Computed values

Crystal & Symmetry & Theory & Result \\
\hline
Pb5(AsO4)3Cl & P63/m & G0W0 with the Bethe-Salpeter equation (from r²SCAN) & lowest G₀W₀-BSE excitation energy at Q = 0 4.82 eV; calculated exciton binding energy included in the optical gap 0.40 eV \\
SrTh2O2N2 & R-3m & G0W0 with the Bethe-Salpeter equation (from r²SCAN) & lowest G₀W₀-BSE excitation energy at Q = 0 3.19 eV; calculated exciton binding energy included in the optical gap 0.37 eV \\
LiSr4B3N6 & Im-3m & G0W0 with the Bethe-Salpeter equation (from r²SCAN) & lowest G₀W₀-BSE excitation energy at Q = 0 4.26 eV; calculated exciton binding energy included in the optical gap 0.60 eV \\
K2ZrSiO5 & Cmcm & G0W0 with the Bethe-Salpeter equation (from r²SCAN) & lowest G₀W₀-BSE excitation energy at Q = 0 5.22 eV; calculated exciton binding energy included in the optical gap 1.33 eV \\
Lu2NbO5(OH) & P-1 & G0W0 with the Bethe-Salpeter equation (from r²SCAN) & lowest G₀W₀-BSE excitation energy at Q = 0 4.61 eV; calculated exciton binding energy included in the optical gap 1.02 eV \\
Sr2PO3F3 & Cc & G0W0 with the Bethe-Salpeter equation (from r²SCAN) & lowest G₀W₀-BSE excitation energy at Q = 0 7.87 eV; calculated exciton binding energy included in the optical gap 1.26 eV \\
NaH2BS3O12 & P1 & G0W0 with the Bethe-Salpeter equation (from r²SCAN) & lowest G₀W₀-BSE excitation energy at Q = 0 8.69 eV; calculated exciton binding energy included in the optical gap 1.69 eV \\
NaAlS2 & I4/mcm & G0W0 with the Bethe-Salpeter equation (from r²SCAN) & lowest G₀W₀-BSE excitation energy at Q = 0 5.26 eV; calculated exciton binding energy included in the optical gap 0.25 eV \\
2H-barium nickelate & - & G0W0 with the Bethe-Salpeter equation (from r²SCAN) & lowest G₀W₀-BSE excitation energy at Q = 0 1.73 eV; S1 exciton binding energy on the G₀W₀ band structure 1.24 eV \\
ordered K0.5Li0.5PO3 & C2 & G0W0 with the Bethe-Salpeter equation (from r²SCAN) & lowest G₀W₀-BSE excitation energy at Q = 0 8.22 eV; calculated exciton binding energy included in the optical gap 1.36 eV \\
beta-zirconium nitride chloride & - & G0W0 with the Bethe-Salpeter equation (from r²SCAN) & lowest G₀W₀-BSE excitation energy at Q = 0 2.86 eV; calculated exciton binding energy included in the optical gap 0.42 eV \\
KB(OH)4 & I41/a & G0W0 with the Bethe-Salpeter equation (from r²SCAN) & lowest G₀W₀-BSE excitation energy at Q = 0 8.02 eV; calculated exciton binding energy included in the optical gap 1.32 eV \\